Simulation summary

Q: What does r2SCAN+D4 give for a nanosheet of At3 La1 (Cmcm) (1 layer)?
A: The hole conductivity effective mass (directional harmonic mean) is 0.421 m0.

Q: What does PBEsol give for Ca1 Mg5 P4 (P-3m1)?
A: The hole conductivity effective mass (directional harmonic mean) is 0.309 m0, the Voigt–Reuss–Hill shear modulus is 35.54 GPa, the polycrystalline Young's modulus (Hill) is 89.46 GPa, the single-crystal elastic constant C11 is 117.0 GPa and the single-crystal elastic constant C12 is 49.75 GPa.